MoZrNa2O6 (#146)
functional: DFT (PBEsol)
enthalpy of formation: -2.45 eV/atom

Ti2AlCuO6 (#146)
functional: r²SCAN+D3(BJ)
enthalpy of formation: -2.84 eV/atom

ZrSn2SiO6 (#38)
functional: DFT (PBEsol)
remark: doubtful: it includes the strain energy of another functional's geometry
enthalpy of formation: -2.26 eV/atom

Mg2Zn3O5 (R3m)
functional: rSCAN
remark: doubtful: it includes the strain energy of another functional's geometry
enthalpy of formation: -2.16 eV/atom

MgCdZn4O6 (P3m1)
functional: DFT (PBE)
enthalpy of formation: -1.55 eV/atom

ReWTe4 (#187)
functional: vdW-DF-cx
remark: doubtful: it includes the strain energy of another functional's geometry
enthalpy of formation: 0.18 eV/atom

Zn3PbSe2Te2 (#6)
functional: DFT (LDA)
enthalpy of formation: -0.41 eV/atom

AlInO3 (#160)
functional: PBE+D3(BJ)
enthalpy of formation: -2.34 eV/atom